formula & space group & system & functional & remark & γ$_{surf}$ [J/m2] \\
\hline
NiFe & P-6m2 & (11-20) surface, 4.9 Å film & r2SCAN+rVV10 & doubtful: it includes the strain energy of another functional's geometry & 2.52 \\
NaPtInPb & F$\bar{4}$3m, no. 216 & (110) surface plane, slab thickness = 4.9 Å & GGA-PBE & doubtful: it includes the strain energy of another functional's geometry & 0.29 \\